Simulation summary

Calculations on interstitial N next to a vacancy of Hf in HfSi [Pnma] with RPBE + defect scattering theory (remark: not checked against measurements; only the initial slope, as a whole at.% may add far less; spin-orbit coupling would change it) yield an orientationally averaged specific residual resistivity (dilute limit) of 121 μΩ cm per at.%.
Calculations on the rearranged defect originating from C_W in Al5W [P6_322, no. 182] with r2SCAN + defect scattering theory (remark: not checked against measurements; only the initial slope, as a whole at.% may add far less; a host atom left its site as it relaxed) yield an orientationally averaged specific residual resistivity (dilute limit) of 88.4 μΩ cm per at.%, a dilute-limit defect resistivity per at.% for current along a of 79.1 μΩ cm per at.% and an out-of-plane (c-axis) residual resistivity per at.%, dilute limit of 107 μΩ cm per at.%.
With r2SCAN + defect scattering theory, we obtain for a fluorine interstitial (F_i) in CoSi2 [Fm-3m, no. 225] (having pushed one Co off its site) (remark: not checked against measurements; less reliable, as a host atom has left its site) a residual resistivity per atomic percent in the dilute limit of 28.0 μΩ cm per at.%.
With LAK + defect scattering theory, we obtain for interstitial H next to a vacancy of Ag in Ag [Fm-3m] a residual resistivity per atomic percent in the dilute limit of 4.56 μΩ cm per at.%.
Calculations on interstitial H next to a vacancy of Ti in Al3Ti [I4/mmm] (D022 structure) with LAK + defect scattering theory (remark: not checked against measurements) yield an orientationally averaged specific residual resistivity (dilute limit) of 38.6 μΩ cm per at.%.
Calculations on N at a vacancy of Au near Au on Al's site in AuAl2 [Fm-3m, no. 225] with RPBE + defect scattering theory (remark: not checked against measurements; spin-orbit coupling would change it) yield a residual resistivity per atomic percent in the dilute limit of 20.2 μΩ cm per at.%.
Calculations on Cl on Si's site near Si on Ti's site in TiSi2 [Fddd, no. 70] (with a the shortest axis and c the longest) with r2SCAN + defect scattering theory (remark: not checked against measurements) yield an orientationally averaged specific residual resistivity (dilute limit) of 35.5 μΩ cm per at.%, a dilute-limit defect resistivity per at.% for current along a of 34.5 μΩ cm per at.%, a dρ_0,b/dc (c → 0) of 34.1 μΩ cm per at.% and an out-of-plane (c-axis) residual resistivity per at.%, dilute limit of 38.0 μΩ cm per at.%.
Calculations on the vacancy–nitrogen complex (V_Ta–N_i) in Al3Ta [I4/mmm, no. 139] (D022 structure) with RPBE + defect scattering theory (remark: not checked against measurements; only the initial slope, as a whole at.% may add far less; spin-orbit coupling would change it) yield an orientationally averaged specific residual resistivity (dilute limit) of 121 μΩ cm per at.%.
With LAK + defect scattering theory, we obtain for the vacancy–nitrogen complex (V_Si–N_i) in Pt2Si [I4/mmm, no. 139] (in a hole beside the vacant site) (remark: not checked against measurements) an orientationally averaged specific residual resistivity (dilute limit) of 25.7 μΩ cm per at.%.
Calculations on interstitial N next to a vacancy of Al in Al2Ti [Cmmm] (vacancy on the 2d Al site, in a hole beside the vacant site, with the a axis shorter than b) with r2SCAN + defect scattering theory (remark: not checked against measurements) yield an orientationally averaged specific residual resistivity (dilute limit) of 18.4 μΩ cm per at.%, a dilute-limit defect resistivity per at.% for current along a of 11.3 μΩ cm per at.%, a dρ_0,b/dc (c → 0) of 18.3 μΩ cm per at.% and an out-of-plane (c-axis) residual resistivity per at.%, dilute limit of 25.8 μΩ cm per at.%.
With r2SCAN + defect scattering theory, we obtain for the rearranged defect that replaces one Si with N in PdSi [Pnma, no. 62] (remark: not checked against measurements; less reliable, as a host atom has left its site; may depend on the cell's size) an orientationally averaged specific residual resistivity (dilute limit) of 46.2 μΩ cm per at.%, a dilute-limit defect resistivity per at.% for current along a of 33.3 μΩ cm per at.%, a dρ_0,b/dc (c → 0) of 50.8 μΩ cm per at.% and an out-of-plane (c-axis) residual resistivity per at.%, dilute limit of 54.7 μΩ cm per at.%.
With PBEsol + defect scattering theory, we obtain for interstitial N next to a vacancy of Al in Al3Nb [I4/mmm] (vacancy on the 4d Al site, D022 structure) (remark: not checked against measurements; only the initial slope, as a whole at.% may add far less) an orientationally averaged specific residual resistivity (dilute limit) of 212 μΩ cm per at.%.